Simulation summary

ordered Mg0.2Cd0.8S [R3m] was studied in MACE-MPA-0 (machine-learned potential) (remark: without LO-TO splitting), where its highest zone-center phonon frequency equals 344 cm-1.
Within PET-MAD-S 1.6 (machine-learned potential), Al3As2Sb [P3m1] (remark: without LO-TO splitting) is found to have a highest zone-center phonon frequency of 368 cm-1.